The etch step *RuF4 + *F → RuF5(g) (the Ru is an adatom, and takes F from the terrace) on RuAl(110) with 4.0 F per square nanometre adsorbed on its terrace (1.00 nm² cell) was studied in r2SCAN+rVV10 (remark: not checked against measurements; r2SCAN+rVV10's magnetism here may be an artefact; the open-shell product is less sure), where its reaction energy to the separated products equals 7.16 eV and its product desorption energy from the most stable adsorption geometry found equals 5.53 eV.

The reaction B2H6(g) → BH3* + BH3* (dissociative adsorption; the two halves go to opposite ends of two neighbouring dimers) at whichever two nearby dimer atoms give the lowest path (bare Si and bare Si) on clean Si(001)-(2×1) surface (2.36 nm² cell) was studied in RPBE//r2SCAN+rVV10 (remark: not checked against measurements), where its ΔE_rxn from the separated reactants to the product equals -0.72 eV.

The etch step (*O)3SiCl + HF(g) + H2O(g) → (*O)2SiClF + *OH + H2O(g) (HF breaking the Si-O back bond, with H2O as the proton's relay) on α-cristobalite SiO2(101) with a surface Cl concentration of 4.9 × 10¹⁴ atoms/cm² (1.63 nm² cell) was studied in RPBE//r2SCAN+rVV10 (remark: not checked against measurements; the product is barely a minimum), where its relative energy of the adsorbed product state (separated reactants = 0) equals 1.22 eV.

Within rev-vdW-DF2, the reaction HCOOH* → HCO* + OH* on Ir(111) precovered with 1.9 hfac per nm² (1.61 nm² cell, hfac: hexafluoroacetylacetonate) (remark: not checked against measurements; the layer rearranges into a higher form than its reference, and a lower one may exist) is found to have a Δ_rE for separately adsorbed species of 0.11 eV.

The reaction Ta-N + HBr → Ta-Br + H-N of one molecule with one Ta-N bond in amorphous-phase Ta3N5 (at one 2.18 Å bond picked as typical, with the attacked Ta bonded to 6 N, and the leaving N to 3 Ta at angles of 92° and 95° to the bond) was studied in PBE0-D3(BJ) on r2SCAN+rVV10 geometries (remark: the same calculation in r2SCAN+rVV10 missed its lab check on reaction energies; a learned potential made the glass; other bonds change too; the search is unsure in glasses with a metal; the molecule falls apart with no barrier; the attacked bond doesn't fully break; the energy may include a settling of the glass), where its net reaction energy E_rxn (reference: molecule in vacuum and empty glass matrix, negative values favorable) equals 1.67 eV.

the surface reaction Ti(CH3)Cl3_ads → TiCl3_ads + CH3_ads at the Si/Ti-terminated (0001) surface of Ti5Si3 was studied in rev-vdW-DF2 (remark: this method puts whole depositions too far uphill; the program warned about an electronic state), where its Δ_rE for separately adsorbed species equals -1.97 eV.

CH3CH2CH2* → CH3CH2CH* + H* on the Al-terminated Ni2Al3(10-11) surface was studied in rev-vdW-DF2 (remark: not checked against measurements), where its Δ_rE for separately adsorbed species equals -0.01 eV.

the reaction Hf(CH3NCH2)* → Hf* + CH3NCH2* on Si-terminated HfSi(210) (axes b < c < a) was studied in RPBE//rev-vdW-DF2 (remark: this method puts whole depositions too far uphill), where its Δ_rE for separately adsorbed species equals 1.51 eV.

Within optB88-vdW//rev-vdW-DF2, the reaction TiBr* + H* → Ti* + HBr* on Si/Ti-terminated C54-TiSi2(131) (axes a < b < c) (remark: this method puts whole depositions too far uphill) is found to have a Δ_rE for separately adsorbed species of 2.31 eV.

the reaction NiO(iPr-dad)* → Ni(iPr-dad)* + O* on Ni(111) (iPr-dad: 1,4-diisopropyl-1,4-diazabutadiene) was studied in rev-vdW-DF2 (remark: this method puts whole depositions too far uphill), where its Δ_rE for separately adsorbed species equals 0.28 eV.

The etch step *Al + *OH + HBr(g) → *Al-Br + H2O(g) (HBr turning OH into H2O) on hydroxylated α-Al2O3(0001) slab with a terminal OH density of 5.1 nm⁻² and a bridging OH density of 5.1 nm⁻² (1.37 nm² cell) was studied in HSE06-D3(BJ)//r2SCAN+rVV10 (remark: not checked against measurements; other bonds change too), where its ΣE(isolated products) − ΣE(isolated reactants) equals -0.13 eV and its relative energy of the adsorbed product state (separated reactants = 0) equals -1.04 eV.

Within r2SCAN+rVV10//rev-vdW-DF2, SiClI2(ads) → SiI2(ads) + Cl(ads) on NiSi(010) (Ni/Si termination, b < a < c) (remark: not checked against measurements) is found to have a Δ_rE for separately adsorbed species of -0.97 eV.

the reaction of adsorbed HCOOH with adsorbed O to give adsorbed HCOO and adsorbed OH on Ru(0001) pre-covered with 5.9 O atoms per nm² (1.02 nm² cell) was studied in RPBE//rev-vdW-DF2 (remark: not checked against measurements), where its Δ_rE for separately adsorbed species equals -0.19 eV.

The reaction Ge-S + HBr → Ge-Br + H-S of one molecule with one Ge-S bond in amorphous GeS2 (mean over 3 typical bonds) was studied in rev-vdW-DF2 on r2SCAN+rVV10 geometries (remark: the same calculation in r2SCAN+rVV10 missed its lab check on reaction energies; a learned potential made the glass), where its net reaction energy E_rxn (reference: molecule in vacuum and empty glass matrix, negative values favorable) equals -0.10 eV.

Within HSE06-D3(BJ)//r2SCAN+rVV10, the reaction PH2* → PH* + H* (decomposition of an adsorbed fragment; the group's H moves to a surface Ge atom that is two bonds from its site, and its P atom bonds to a surface Ge atom that is two bonds from its site) at the two atoms of one dimer (Ge-PH2 and Ge-H) on otherwise clean Ge(001)-2×1 under −3.0% in-plane strain (2.41 nm² cell) (remark: not checked against measurements) is found to have a reaction energy of 0.56 eV and a ΔE_rxn, product at the best site found of 0.01 eV.

Within r2SCAN+rVV10//rev-vdW-DF2, N2H4* → NH2NH* + H* on Mo(110) precovered with 3.6 PF3/nm² (1.12 nm² cell) (remark: not checked against measurements) is found to have a Δ_rE for separately adsorbed species of -0.96 eV.

H* + SiCH3* → Si* + CH4* on Pt(111) was studied in optB88-vdW//rev-vdW-DF2 (remark: not checked against measurements), where its Δ_rE for separately adsorbed species equals 0.68 eV.

Within r2SCAN on r2SCAN+rVV10 geometries, the reaction Y-O + H2 → Y-H + H-O of one molecule with one Y-O bond in amorphous-phase Y2O3 (lowest found in a search over such bonds) (remark: the same calculation in r2SCAN+rVV10 missed its lab check on reaction energies; a learned potential made the glass; the search is unsure in glasses with a metal; the attacked bond doesn't fully break) is found to have a net reaction energy E_rxn (reference: molecule in vacuum and empty glass matrix, negative values favorable) of 0.02 eV.

Within optB88-vdW//rev-vdW-DF2, the surface reaction CH3N(CH2)CH2* → CH2NCH2* + CH3* on η2 CuAl(001) (Al/Cu termination, b < c < a setting) (remark: not checked against measurements) is found to have a Δ_rE for separately adsorbed species of -0.36 eV.

The reaction NH2(g) + H* → NH3(g) (abstraction by a radical) at a surface N adatom on GaN (0001) growth surface, 2×2, with N adatoms and H surface coverage (1.05 nm² cell) was studied in HSE06-D3(BJ)//r2SCAN+rVV10 (remark: not checked against measurements), where its energy change on going from the separated reactants to the separated products equals 0.10 eV.

the reaction Ti(N(CH3)2)3(Cp)* + H* → Ti(N(CH3)2)3* + CpH* on Si-terminated TiSi(210) (axes b < c < a) was studied in rev-vdW-DF2 (remark: this method puts whole depositions too far uphill), where its Δ_rE for separately adsorbed species equals -0.97 eV.

SiCl3CH3* dissociation into CH3* + SiCl3* on ScSi(010) with a mixed Sc/Si termination (c < a < b) was studied in optB88-vdW//rev-vdW-DF2 (remark: not checked against measurements), where its Δ_rE for separately adsorbed species equals -1.45 eV.

The etch step *PdBr + *Br → PdBr2(g) (the Pd is an adatom, and takes Br from the terrace) on Pd(111) bearing 1.0 terrace Br per nm² (1.05 nm² cell) was studied in RPBE//r2SCAN+rVV10 (remark: not checked against measurements; another form of the site takes a further ligand with no barrier; its electronic state is in doubt; the open-shell product is less sure), where its reaction energy to the separated products equals 2.29 eV.

cyclo[C(CCH3)CHCHCHCH]_ads → cyclo[C(CCH2)CHCHCHCH]_ads + H_ads at the Co/Si-terminated CoSi2(110) surface was studied in RPBE//rev-vdW-DF2 (remark: not checked against measurements; the surface itself rearranges), where its Δ_rE for separately adsorbed species equals 0.72 eV.